Calculated properties

Measurements on Xe (solid, Fm-3m) at ambient pressure find a band gap of 9.28 eV (exciton absorption spectrum). rev-vdW-DF2 predicts that Xe [Fm$\bar{3}$m, cubic] (under 2 GPa) has a calculated electronic band gap of 6.22 eV. DFT-HSE06 predicts that Sc$_{4}$Si$_{2}$N [I4/mmm, tetragonal] (cell parameters taken from Sc$_{4}$Ge$_{2}$N) has a calculated electronic band gap of 0.00 eV. DFT-HSE06 predicts that intermetallic Co$_{3}$NiAl$_{2}$ [Cm, monoclinic] (-0.8% biaxial strain parallel to (100)) has a density of states within about 0.2 eV of the Fermi energy of 0.255 states/eV per atom, a spin polarization near E$_{F}$ of -11.79 % and a maximum local spin moment of 1.792 μ_B. PET-OMat-S (machine-learned potential) predicts that the copper bismuth selenide Cu$_{3}$BiSe$_{4}$ [I$\bar{4}$2m, tetragonal] has a cell volume per atom of 23.9 Å³/atom. HSEsol gives ordered Si$_{0.5}$Ge$_{0.5}$O$_{2}$ [P2$_{1}$/c, monoclinic] a calculated E$_{g}$ (direct) of 5.112 eV. evGW0@PBEsol gives Al$_{2}$ZnO$_{4}$ spinel (+3.6% biaxial strain parallel to (111)) a calculated E$_{g}$ (direct) of 6.007 eV. DFT-r2SCAN gives intermetallic Ti$_{3}$NbFe$_{2}$ [P4/mmm, tetragonal] a density of states within about 0.2 eV of the Fermi energy of 0.529 states/eV per atom, a polycrystalline shear modulus in the Voigt-Reuss-Hill approximation of 80.85 GPa, a Young's modulus (Voigt–Reuss–Hill average) of 210.4 GPa, an elastic stiffness constant C$_{11}$ of 349.1 GPa, an elastic stiffness constant C$_{12}$ of 88.57 GPa and an elastic stiffness constant C$_{13}$ of 114.2 GPa. rev-vdW-DF2 gives the hafnium oxide HfO$_{3}$ [Cmcm, orthorhombic] (-1% biaxial strain parallel to (010)) (remark: doubtful) a directionally averaged hole effective mass (harmonic mean) of 3.413 m_e. DFT (LDA) predicts that the niobium vanadium oxide Nb$_{3}$VO$_{10}$ [Pm, monoclinic] has a calculated electronic band gap of 1.81 eV. BLYP predicts that the lanthanum cobalt platinum silicide LaCoPtSi$_{2}$ [P4/nmm, tetragonal] has a density of states within about 0.2 eV of the Fermi energy of 0.541 states/eV per atom, a spin polarization near E$_{F}$ of 8.64 % and a maximum local spin moment of 0.533 μ_B. DFT-r2SCAN gives RbLiAg2Te2 [P-3m1] an average electron effective mass of 0.14 m_e. PET-OMat-S (machine-learned potential) gives In3GaSb4 [P-4m2] a cell volume per atom of 34.9 Å³/atom.